tetragonal Bi15InV16O64 in I-4m2, #119 by GGA-PBEsol -> theoretical VBM–CBM gap 2.50 eV
tetragonal MgHgSn2As4 in I-4, #82 by r2SCAN with spin-orbit coupling -> valence-band-edge spin splitting calculated with r²SCAN 0.000 meV, linear-in-k spin-splitting parameter of the valence band edge from r²SCAN 0.06 eV Å, Rashba character of the spin texture around the valence band maximum in r²SCAN 0.00 %, fraction of the valence-band-edge spin texture along a single axis (r2SCAN) 50 %, overall single-axis fraction of the VBM spin texture (r2SCAN) 50 %
B19 MoIr in Pmma, #51, (100) slab by the study of adsorption in HSE06 (starting from r2SCAN's structures) -> CO adsorption energy (HSE06) -2.205 eV
rhombohedral AgGaAl2 in R-3m, #166 by RPA on RPBE's orbitals, for r2SCAN's lowest face -> E_surf (RPA) 0.79 J/m2
Cu2GeSeS2 in Cmc21 by r2SCAN meta-GGA -> V/N 19.3 Å^3/atom
PbLa2Te4 in I-42d by r2SCAN meta-GGA -> density ρ 7.07 g/cm^3, E_hull (compound itself excluded from the hull) 41 meV/atom, atomisation energy per atom 4.27 eV/atom
triclinic CaMn4O8 in P-1, #2 by r2SCAN meta-GGA -> density ρ 3.95 g/cm^3, E_hull (compound itself excluded from the hull) 44 meV/atom, atomisation energy per atom 5.15 eV/atom
La16Pd31HgB32C16 in I-42m by r2SCAN meta-GGA -> V/N 13.5 Å^3/atom
Sr17MnCu18P18 in P3m1 by r2SCAN meta-GGA -> bulk modulus K 67 GPa
monoclinic Ag2ZnSiS4 in Pc, #7 by r2SCAN+rVV10 -> heat of formation -0.60 eV/atom
tetragonal FePd8 in I4/mmm, #139, (301) slab, slab: large by RPBE -> C adsorption energy (RPBE) 2.512 eV, RPBE Ead(CH3) 0.96 eV, RPBE-calculated ΔE_ads(C) − ΔE_ads(CH3) 1.55 eV
LaNb3O9 in Cmcm by r2SCAN meta-GGA -> heat of formation -3.09 eV/atom